orthorhombic Ti2ZrHfO8 (#47) by PBEsol+U (remark: doubtful: it includes the strain energy of another functional's geometry) → mixing energy relative to ZrTiO4 and HfTiO4 in the Pmmm structure -0.245 meV/atom